* near-interface O vacancy with H incorporated in an amorphous Al2O3/bixbyite In2O3(001) stack, in the amorphous Al2O3, 5.2 Å away from interface 1: HSE06 (remark: one site in one model; one charge is only metastable; the passivant doesn't stay bonded at the defect; includes a wider rearrangement of the stack; this method missed its lab check) ε(+3/+2) − E_VBM of bixbyite In2O3 6.09 eV, ε(+3/+1) − E_VBM of bixbyite In2O3 3.66 eV